DFT results

| Formula | Space group | Method | Alloy formation enthalpy from the Cmcm parent compounds WTe3 and WSe3 [meV/atom] |
|---|---|---|---|
| W2Te3Se3 | P-1, triclinic | r2SCAN+rVV10 | 22.05 |